DFT results

[an optimally tuned hybrid (PBE-based, with a spin-orbit correction)] cubic dirubidium telluride: calculated optimally tuned hybrid-functional separation between the lowest direct gap and the fundamental gap = 0.21 eV
[an optimally tuned hybrid (PBE-based, with a spin-orbit correction)] Be(NH2)Br (space group C2221): calculated optimally tuned hybrid-functional separation between the lowest direct gap and the fundamental gap = 0.00 eV
[an optimally tuned hybrid (PBE-based, with a spin-orbit correction)] cubic thallous hexafluorophosphate (space group Pa-3): calculated optimally tuned hybrid-functional separation between the lowest direct gap and the fundamental gap = 0.00 eV
[an optimally tuned hybrid (PBE-based, with a spin-orbit correction)] BaHPO4·H2O (space group P21): calculated optimally tuned hybrid-functional separation between the lowest direct gap and the fundamental gap = 0.16 eV
[an optimally tuned hybrid (PBE-based, with a spin-orbit correction)] cubic Cs2NaScI6 (space group Fm-3m): calculated optimally tuned hybrid-functional separation between the lowest direct gap and the fundamental gap = 0.00 eV
[an optimally tuned hybrid (PBE-based, with a spin-orbit correction)] tetragonal Tl2CdF4 (space group I4/mmm): calculated optimally tuned hybrid-functional separation between the lowest direct gap and the fundamental gap = 0.10 eV
[an optimally tuned hybrid (PBE-based)] cubic Ca4Mg4Fe3H22 (space group P-43m): calculated optimally tuned hybrid-functional separation between the lowest direct gap and the fundamental gap = 0.00 eV, tuned SR EXX fraction = 7.5 %, ⟨r²⟩ − ⟨r⟩² of the Wannier function used for tuning = 1.67 Å²
[an optimally tuned hybrid (PBE-based, with a spin-orbit correction)] monoclinic HfTaO3N (space group P21): calculated optimally tuned hybrid-functional separation between the lowest direct gap and the fundamental gap = 0.00 eV